Calculated properties

When an O atom (bonded to 2 In, 1 Ga and 1 Zn; 2.79 Å from the defect) at an O vacancy with one H 3.7 Å away (charge -1; as H on metal; the missing O was bonded to 1 In, 1 Ga and 1 Zn; the metals nearest to the vacant site are In at 2.2 Å, In at 2.6 Å, Ga at 3.3 Å, Zn at 3.6 Å and Ga at 3.8 Å) in a-In–Ga–Zn–O with cation ratio In:Ga:Zn = 2:1:1 is calculated with r²SCAN (remark: not checked against measurements; a learned potential made the glass; it may ionize in a larger cell; metals trap two of the electrons, and in HSE06 such forms are almost never as stable as charge +1; includes a lasting rearrangement of the glass; without the cell's charged background, about 0.2 eV higher per unit of positive charge; with the core hole its sign may differ), the initial-state O 1s binding-energy shift (relative to its element's mean in the defect-free film) is 0.21 eV and the initial-state O 1s binding-energy shift (relative to the same atom without the defect) is 0.01 eV.
We ran r2SCAN+rVV10 on rev-vdW-DF2 geometries on an ordered monolayer of C6H6O (R-OH → RO* + ½ H2, R = phenyl) on bare Ru(0001) (3.17 molecules per nm², 1 per cell) (remark: not checked against measurements) and found that its work function of the uncoated surface is 5.17 eV.
When a Zn atom (bonded to 4 O at 1.91 to 2.03 Å) in amorphous In-Zn oxide (In:Zn = 1:1) (defect-free, quenched sample 5) is calculated with r²SCAN (remark: such values missed their lab check; a learned potential made the glass), the quadrupole coupling C_Q of ⁶⁷Zn is 15.8 MHz and the field-gradient asymmetry η is 0.56.
When an O atom (bonded to 4 In at 2.19 to 2.32 Å) in a-In–Ga–Zn–O with cation ratio In:Ga:Zn = 10:1:1 (pristine, quenched model 5) is calculated with HSE06 on r2SCAN geometries (remark: such values missed their lab check; a learned potential made the glass), the quadrupole coupling C_Q of ¹⁷O is 2.93 MHz.
When the band of the symmetric C-H stretch of CH3 bonded to Si (the higher in wavenumber of 2 such; one mode per cell) at the reacting site after the step SiMe2(NMe2)2 → SiMe2(NMe2)* + NMe2* on bare monoclinic HfO2(-111) (1.3 nm² cell) is calculated with rev-vdW-DF2 (remark: the product may have lower forms), the mean length of the stretching bonds is 1.103 Å.
We ran HISS on an Al-vacancy defect near the interface of pseudomorphically strained Al0.5Ga0.5N on GaN(0001) (1.0-Å depth in Al0.5Ga0.5N relative to interface 2, where Al0.5Ga0.5N meets the (000-1) N-face of GaN, 4 bonds to N) (remark: one site in one model; the defect moves or rebonds away from this site; not converged with the cell's size; the same calculation in HSE06 missed its lab check) and found that its effective correlation energy U (charge +3) is 0.90 eV.
When gallium-site potassium (K_Ga) in monoclinic gallium oxide (charge -2, on the Ga site with 6 O at 1.94 to 2.07 Å, atom: Ga with 4 O at 1.76 to 1.87 Å, 3.4 Å from the defect) is calculated with HSE06 ΔSCF on r2SCAN geometries (remark: such values missed their lab check, which had only other elements), the core-level Ga 2p binding-energy shift (relative to the same site in the perfect crystal) is -0.92 eV and the core-level Ga 2p binding-energy shift (relative to the mean over Ga's sites in the perfect crystal) is -0.87 eV.
We ran r2SCAN-D4/SMD//B3LYP-D4 with no outer waters on the formation of [As(H3SiO4)2(OH)] and H2O from [As(H3SiO4)(OH)2] and H4SiO4 in aqueous solution (ligand, in any protonation state: silicate) (remark: not checked against measurements, and ωB97M-V/SMD's mean absolute error on binding constants is 9.3 log units) and found that its log10 of the equilibrium constant at 25 °C is -1.1.
When Co on Ti's site in rutile TiO2 (P42/mnm) (charge +1, spin 1, about C1 symmetry, nucleus: Co with 6 O at 1.81 to 1.92 Å, part of the defect, 1.81 Å from the atom with the most spin) is calculated with HSE (remark: transition-metal guests' couplings missed their lab check; this charge is never the stable one; the orbital term is left out, and may be large), the isotropic ⁵⁹Co hyperfine coupling a is -64.2 MHz and the axial ⁵⁹Co hyperfine coupling b (A∥ = a + 2b) is -29.9 MHz.
We ran r²SCAN on an O atom (bonded to 2 In and 1 Ga at 1.83 to 2.10 Å) in non-crystalline In-Ga oxide of metal composition In:Ga = 3:1 (pristine, quenched model 7) (remark: such values missed their lab check; a learned potential made the glass) and found that its quadrupole coupling C_Q of ¹⁷O is 5.04 MHz and its field-gradient asymmetry η is 0.60.
When the SrMoO3(001)/PbTiO3(001)/SrRuO3(001) stack, listed top to bottom, with both electrodes SrO-terminated and tetragonal P4mm PbTiO3, short-circuited (17 cation planes thick, ending in TiO2, cubic perovskite SrRuO3 and cubic perovskite SrMoO3 strained to fit the film, abrupt single-domain model) is calculated with r2SCAN+rVV10 (remark: not checked against measurements), the lower principal strain of the bottom electrode to fit the film (positive if tensile) is -1.0 %, the higher principal strain of the bottom electrode to fit the film (positive if tensile) is -1.0 %, the lower principal strain of the top electrode to fit the film (positive if tensile) is -2.6 % and the higher principal strain of the top electrode to fit the film (positive if tensile) is -2.6 %.
We ran HSE06 on r2SCAN+rVV10 geometries on Be+Ti co-substituted AlN in the zinc blende structure (cation site fractions: Be 12.5%, Ti 12.5%) (stress-free, Al36Be6Ti6N48 SQS supercell, one configuration) (remark: not checked against measurements) and found that its energy relative to the wurtzite phase is 34.9 meV per formula unit.
We ran r2SCAN+rVV10//rev-vdW-DF2 on the reaction Ru(acac)2(CO)2* + H* → Ru(acac)(CO)2* + Hacac* on Al-terminated RuAl(100) (Hacac: acetylacetone (enol), acac: acetylacetonate) (remark: the same calculation in rev-vdW-DF2 missed its lab check; the barrier may be too low, as DFT didn't follow the whole path; the barrier may be far too high, as the path may not begin at the reactant's lowest pose; only an estimate, as no saddle converged) and found that its activation barrier from the separately adsorbed reactants is 1.69 eV.
When a single Zn adatom at a type-A step edge (square microfacet) of Pd(111) is calculated with transition-state theory on r2SCAN+rVV10 with PBEsol's prefactor (remark: this method missed its lab check on barriers; the slab's magnetism may be an artefact; the prefactor is assumed, and may be tenfold off), the rate per path of descending the step by exchange (25 °C) is 2.4e+06 s⁻¹, the rate per path of descending the step by exchange (100 °C) is 3.7e+07 s⁻¹, the rate per path of descending the step by exchange (250 °C) is 8.7e+08 s⁻¹ and the rate per path of descending the step by exchange (400 °C) is 5e+09 s⁻¹.
When Al on Si's site next to S on O's site in alpha-quartz SiO2 (P3221) (charge 0, spin 1/2, about C1 symmetry, nucleus: Al with 3 O at 1.69 to 1.71 Å and 1 S at 2.33 Å, part of the defect, 2.33 Å from the atom with the most spin) is calculated with HSE, the quadrupole coupling eQVzz/h of ²⁷Al is 20.0 MHz, the field-gradient asymmetry η is 0.27, the net spin on the atom (in its Voronoi cell) is -0.006 electrons, the net s spin on the atom (in its PAW sphere) is -0.002 electrons, the net p spin on the atom (in its PAW sphere) is -0.003 electrons and the net d spin on the atom (in its PAW sphere) is -0.002 electrons.
We ran r2SCAN+rVV10 on a Cl atom (in Cl3H2NTa; bonded to Ta; accepting 2 H bonds from N; one of 3 alike) of the adsorbed product of the step N-TaCl4* + NH2 → N-TaCl3(NH2)* + Cl (earlier: TaCl5 binds at N-H and loses Cl as HCl) on θ-TaN(0001), with a full layer of NH in the places of the next N (coverage 1.12 × 10¹⁴ cm⁻²) (remark: an idealized termination; the product may have lower forms) and found that its bond length Cl-Ta is 2.40 Å, its shortest hydrogen-bond length from H to its acceptor (accepted from N) is 2.32 Å and its height above the adsorbate-free surface's top heavy atom is 2.9 Å.
When Li on Al's site next to Sc on Al's site in wurtzite AlN (P63mc) (charge 0, spin 1, about Cs symmetry, nucleus: Al with 4 N at 1.87 to 1.89 Å, 1.89 Å from the atom with the most spin, mean of 2 alike) is calculated with HSE (remark: the isotropic part lacks core polarization), the isotropic ²⁷Al hyperfine coupling a is -13.0 MHz and the axial ²⁷Al hyperfine coupling b (A∥ = a + 2b) is 0.59 MHz.
When the reaction SiH3N(CH3)2* → N(CH3)2* + SiH3* on Si-terminated MnP-type RhSi(011) (axes b < a < c) precovered with 3.8 CH2CHCH2 per nm² (1.58 nm² cell) is calculated with r2SCAN+rVV10//rev-vdW-DF2 (remark: the same calculation in rev-vdW-DF2 missed its lab check on clean surfaces' barriers; the layer rearranges into a higher form than its reference, and a lower one may exist; an adsorbed state may be short-lived; it may split as it lands; the layer has a lower arrangement that the search missed; only an estimate, as no saddle converged), the activation barrier from the adsorbed reactant is 0.13 eV.
We ran HSE06-D3(BJ)//r2SCAN+rVV10 on the reaction GaCl3(g) → GaCl2* + Cl* (dissociative adsorption) at two atoms of one trimer (bare As and bare As) on clean (111)B surface of InAs with 2×2 reconstruction (slab model with a 1.92 nm² lateral cell) (remark: not checked against measurements) and found that its adsorption energy before reaction (negative if bound) is -1.27 eV and its reaction energy (from the separated reactants to the product) is -0.72 eV.
When the band of the S-H stretch of hydrogen-bonded SH2 bonded to Zn (the lower in wavenumber of 2 such; one mode per cell) at the reacting site after the step S-H* + MoO2Cl2 → S-MoO2Cl* + HCl on zinc-blende ZnS(110), with one H2S for each top Zn, a third of them split into SH and H (1.2 nm² cell) is calculated with GGA-PBEsol (remark: not checked against measurements; the product may have lower forms; rough, from few k-points), the infrared intensity (per cell, summed over both in-plane directions) is 320 km/mol.
When gaseous W(PF3)4 (name: tetrakis(trifluorophosphine)tungsten) is calculated with ωB97X-D3(BJ), the zero-point energy is 1.190 eV.
When the aqueous oxidation of the Ge-Si bond of Ge(OH)F2-SiH3 (a cluster model of SiGe) by HO2⁻ (3 further explicit waters, etchant at 1 mol/L, multistep oxidation) is calculated with ωB97M-V/SMD//B3LYP-D4 (remark: this method missed its lab check; ωB97M-V's barriers for Ge and SiGe are far above those from measured etch rates), the gas-phase electronic part of the Gibbs energy barrier at 25 °C is 127.9 kJ/mol, the continuum solvation part of the Gibbs energy barrier at 25 °C is -34.1 kJ/mol, the zero-point part of the Gibbs energy barrier at 25 °C is -8.8 kJ/mol, the thermal enthalpy part of the Gibbs energy barrier at 25 °C is 1.3 kJ/mol and the entropic (-TΔS) part of the Gibbs energy barrier at 25 °C is -1.8 kJ/mol.
When O_i in a-In-Ga-O (In:Ga = 1:1) (where, in charge state 0, a peroxide bond joins an O lying 1.94 Å from Ga and 2.27 Å from In to an O lying 1.89 and 2.07 Å from two Ga atoms) is calculated with DD-PBE0 (remark: a learned potential made the glass; not checked against measurements, and a related check on crystals missed; a single hole may be bound too weakly; one site in one model), the effective correlation energy U is -0.96 eV.
When Mg-doped rocksalt ZnS with 33.3% of the cation sites substituted (stress-free, Zn32Mg16S48 SQS supercell, one configuration) is calculated with GGA-PBEsol (remark: not checked against measurements), the lattice constant a is 5.079 Å.